DFT results

[TPSS] ordered Mg0.5Cd0.5S in P-4m2, No. 115, -3.6% biaxial strain in the (001) plane: volume = 23.9 Å^3/atom